{"compound": "TlBa2PCl2", "space_group": "P-6m2", "method": "DFT-LDA", "electron effective mass [m_0]": 0.32}
{"compound": "8H-silicon carbide", "space_group": "P63mc", "system": "-1.6% biaxial strain in the (11-20) plane", "method": "GFN1-xTB (tight binding)", "electron effective mass [m_0]": 0.54, "experiment": "unstrained SiC (α, wurtzite, P63mc): electron mass = 0.6 m_e"}